* 3R-ScAgO₂, (011̄2) surface plane: DFT (r2SCAN) ionization energy 5.4 eV
* Ca₂OSe (#59), (001) surface plane: DFT (r2SCAN) ionization energy 4.6 eV
* ZnTiN2 (Pna21), (110) surface: DFT (r2SCAN) ionization energy 4.9 eV
* CaBeO2 (I-42d), (110) surface: DFT (r2SCAN) ionization energy 4.7 eV
* Ba5Ta4O15 (P-3m1), (0001) surface: r²SCAN+rVV10 ionization energy 5.0 eV
* Sr₂RaO₃ (#164), (101̄2) surface plane: DFT (r2SCAN) ionization energy 3.4 eV
* MgLiNaCl₄ (#74), (101) surface plane: DFT (r2SCAN) ionization energy 6.8 eV
* ZnHg₂Se₃ (#44), (010) surface plane: r²SCAN+rVV10 ionization energy 5.7 eV
* TaAgSr₂O₆ (#11), (121̄) surface plane: DFT (r2SCAN) ionization energy 6.1 eV
* TlSbF₆ (#148), (112̄0) surface plane: r²SCAN+rVV10 ionization energy 8.9 eV
* NiCdF₆ (#148), (011̄2) surface plane, non-spin-polarized: r²SCAN+U ionization energy 10.0 eV
* VNbO₅ (#62), (100) surface plane: DFT (r2SCAN) ionization energy 8.6 eV
* stannite CdCu₂GeSe₄ (#121), (001) surface plane: DFT (r2SCAN) ionization energy 5.0 eV
* ZrSc₂O₅ (#63), (110) surface plane: DFT (r2SCAN) ionization energy 6.2 eV
* Nb₂Ca₄O₉ (#165), (0001) surface plane: DFT (r2SCAN) ionization energy 4.0 eV
* Cu(NH3)Cl (I213), (110) surface: DFT (r2SCAN) ionization energy 4.5 eV
* Hg₄Te₃Se (#115), (110) surface plane: r²SCAN+rVV10 ionization energy 5.3 eV
* CrMgLuS₄ (#74), (110) surface plane: DFT (r2SCAN) ionization energy 5.4 eV
* HgLiI₃ (#36), (010) surface plane: r²SCAN+rVV10 ionization energy 6.7 eV
* Li2MgBr4 (Cmmm), (201) surface: r²SCAN+rVV10 ionization energy 7.2 eV
* CaGa2S4 (Cccm), (011) surface: DFT (r2SCAN) ionization energy 6.8 eV
* β-NaFeO2-type MgSiN₂, (100) surface plane: DFT (r2SCAN) ionization energy 4.9 eV
* V₂CrKO₇ (#13), (100) surface plane: r²SCAN+U ionization energy 4.4 eV
* TiNi₂O₄ (#227), (100) surface plane: DFT (r2SCAN) ionization energy 6.5 eV